Calculations on the (100) surface of Co2PdSi2 [P4/mbm] (13.2 Å film) with r2SCAN yield an average nearest-neighbor distance of 2.341 Å, a film thickness measured between the outermost atomic centers of 11.81 Å and a minimum nearest-neighbour distance of 2.268 Å.